Simulation summary

Task: estimate the optPBE-vdW result for a neutral hafnium vacancy in Fe7Hf2 in C2/m, monoclinic (supercell size: 36 atoms, chemical potential limit: Hf-rich) (remark: doubtful: it includes the strain energy of another functional's geometry).
Answer: defect formation enthalpy ΔHf 4.20 eV

Task: estimate the DFT-PBEsol result for SnCs2Cl2At2 in I4/mmm, tetragonal.
Answer: bulk elastic modulus 15 GPa

Q: What does BEEF-vdW give for the (100) face of CuIr2La2 in Immm, orthorhombic (4.3 Å thick film) (remark: doubtful)?
A: The density of states N(E) averaged over approximately EF ± 0.2 eV is 0.671 states/eV per atom.

Task: estimate the rSCAN result for Mo2V2Si7Ge in Cm, monoclinic (remark: doubtful: it includes the strain energy of another functional's geometry).
Answer: ΔH_mix relative to VMoGe4 (Cmme) and VMoSi4 (Cmme) 10.13 meV per atom